{"formula": "BaO in the rock-salt structure with Ca occupying 1 of the 16 Ba sites in the cell", "case": "cell relaxed at zero pressure", "xc": "PBEsol", "remark": "not checked against measurements", "energy of mixing from 0.937 NaCl-type BaO + 0.063 NaCl-type CaO [meV per formula unit]": 42.0}